DFT results

| compound | space group | case | method | remark | result |
|---|---|---|---|---|---|
| aluminum arsenide AlAs | #216 | interstitial H at the core of the 30° Shockley partial dislocation with As core atoms, Burgers vector 1/6⟨112⟩, line along ⟨110⟩, glide plane (111), core structure: glide set, with its core atoms paired along the line, one defect per 16.1 Å of line | r²SCAN | not checked against measurements | transition level above the bulk valence band (+1/-1, in the bulk) 0.81 eV |
| Si | Fd-3m | Au on Si's site at the Frank partial of vacancy type, Burgers vector 1/3⟨111⟩, line along ⟨110⟩, fault plane (111), core structure: 5/7 ring, with every atom fourfold, one defect per 15.4 Å of line | r²SCAN | not checked against measurements | transition level above the bulk valence band (0/-1, at the core) 0.24 eV; transition level above the bulk valence band (+1/0, in the bulk) 0.14 eV; transition level above the bulk valence band (0/-1, in the bulk) 0.50 eV |
| C1 Si1 | #216 | Mo_Si at the C core of the 90° Shockley partial dislocation, Burgers vector 1/6⟨112⟩, line along ⟨110⟩, glide plane (111), core structure: glide set, with the double-period reconstruction, one defect per 12.3 Å of line | r²SCAN | not checked against measurements | transition level above the bulk valence band (0/-1, at the core) 1.60 eV; transition level above the bulk valence band (+2/+1, in the bulk) 0.38 eV; transition level above the bulk valence band (+1/0, in the bulk) 0.94 eV |
| aluminum nitride AlN | #186 | N-site H at a c-type TSD, Burgers vector b = [0001], ξ ∥ [0001], most stable core structure found, defect spacing of 10.0 Å along the dislocation line | r²SCAN | not checked against measurements | transition level above the bulk valence band (+2/+1, at the core) 1.73 eV; transition level above the bulk valence band (+1/0, at the core) 1.90 eV; transition level above the bulk valence band (0/-1, at the core) 3.23 eV; transition level above the bulk valence band (+2/0, in the bulk) 2.60 eV; transition level above the bulk valence band (0/-1, in the bulk) 4.14 eV; transition level above the bulk valence band (-1/-2, in the bulk) 4.74 eV |
| gallium phosphide GaP | #216 | O substituting for P at the P-core Lomer edge dislocation, Burgers vector 1/2⟨110⟩, line along ⟨110⟩, glide plane (001), core structure: 5/7 ring, one defect per 15.4 Å of line | r²SCAN | not checked against measurements; includes the potential of a charged line, which depends on the cell; the crystal between the cell's cores is strongly sheared | transition level above the bulk valence band (+1/-1, at the core) 0.75 eV |
| gallium arsenide GaAs | #216 | Sn_Ga at the perfect screw dislocation, Burgers vector 1/2⟨110⟩, line along ⟨110⟩, core structure: glide set, reconstructed with a double period, one defect per 16.0 Å of line | r²SCAN | not checked against measurements | transition level above the bulk valence band (+1/0, at the core) 0.52 eV |
| Ge | Fd-3m | Te on Ge's site at the 30° Shockley partial, Burgers vector 1/6⟨112⟩, line along ⟨110⟩, glide plane (111), core structure: glide set, with its core atoms paired along the line, one defect per 16.1 Å of line | r²SCAN | not checked against measurements | transition level above the bulk valence band (+2/+1, in the bulk) 0.32 eV |